First-principles data

When Ta5W4Fe (#123) is calculated with DFT (r2SCAN), the average Bader volume of Ta is 14.8 Å^3, the average Bader volume of W is 18.7 Å^3 and the average Bader volume of Fe is 14.8 Å^3.
We ran DFT (r2SCAN) on Mg8Pd2Zn (#8) and found that its average Bader volume of Mg is 7.9 Å^3, its average Bader volume of Pd is 50.5 Å^3 and its average Bader volume of Zn is 45.1 Å^3.
When LiTl2CmCl6 (#2) is calculated with r2SCAN+rVV10, the average Bader volume of Li is 3.6 Å^3, the average Bader volume of Tl is 31.9 Å^3, the average Bader volume of Cm is 18.6 Å^3 and the average Bader volume of Cl is 30.4 Å^3.
When CaNiCu2 (#160) is calculated with DFT (r2SCAN), the average Bader volume of Ca is 14.9 Å^3, the average Bader volume of Ni is 18.4 Å^3 and the average Bader volume of Cu is 18.2 Å^3.
When Ca5Si2Te2 (#64) is calculated with r2SCAN+rVV10, the average Bader volume of Ca is 15.0 Å^3, the average Bader volume of Si is 38.7 Å^3 and the average Bader volume of Te is 47.5 Å^3.
When Ag6(BO4)(SO4) (I41/amd) is calculated with DFT (r2SCAN), the average Bader volume of Ag is 16.8 Å^3, the average Bader volume of B is 1.2 Å^3, the average Bader volume of S is 3.4 Å^3 and the average Bader volume of O is 12.0 Å^3.
When MnSn(PO4)2 (#11) is calculated with r2SCAN+U, the average Bader volume of Mn is 10.4 Å^3, the average Bader volume of Sn is 10.2 Å^3, the average Bader volume of P is 2.8 Å^3 and the average Bader volume of O is 15.3 Å^3.
We ran DFT (r2SCAN) on ScHfS3 (P-6c2) and found that its average Bader volume of Sc is 10.3 Å^3, its average Bader volume of Hf is 12.7 Å^3 and its average Bader volume of S is 28.1 Å^3.
We ran DFT (r2SCAN) on Y6Si2Bi (Immm) and found that its average Bader volume of Y is 22.5 Å^3, its average Bader volume of Si is 30.6 Å^3 and its average Bader volume of Bi is 45.0 Å^3.
When CsNp3O9 (#2) is calculated with r2SCAN+U, the average Bader volume of Cs is 38.4 Å^3, the average Bader volume of Np is 14.7 Å^3 and the average Bader volume of O is 16.5 Å^3.
We ran DFT (r2SCAN) on Au3AlSn2 (Pm) and found that its average Bader volume of Au is 24.1 Å^3, its average Bader volume of Al is 7.9 Å^3 and its average Bader volume of Sn is 21.0 Å^3.
We ran DFT (r2SCAN) on ZrNi3Zn2 (#164) and found that its average Bader volume of Zr is 12.7 Å^3, its average Bader volume of Ni is 13.8 Å^3 and its average Bader volume of Zn is 12.4 Å^3.
When Ba2Pd4Ga3Si (#115) is calculated with DFT (r2SCAN), the average Bader volume of Ba is 24.7 Å^3, the average Bader volume of Pd is 22.6 Å^3, the average Bader volume of Ga is 17.3 Å^3 and the average Bader volume of Si is 18.1 Å^3.
When K2LiP (Cmcm) is calculated with r2SCAN+rVV10, the average Bader volume of K is 24.0 Å^3, the average Bader volume of Li is 4.6 Å^3 and the average Bader volume of P is 59.3 Å^3.
We ran DFT (r2SCAN) on VNiRuRh (#47) and found that its average Bader volume of V is 9.0 Å^3, its average Bader volume of Ni is 11.1 Å^3, its average Bader volume of Ru is 15.1 Å^3 and its average Bader volume of Rh is 15.2 Å^3.
When ZrTa2AlC2 (P63/mmc) is calculated with DFT (r2SCAN), the average Bader volume of Zr is 11.3 Å^3, the average Bader volume of Ta is 15.3 Å^3, the average Bader volume of Al is 17.1 Å^3 and the average Bader volume of C is 12.3 Å^3.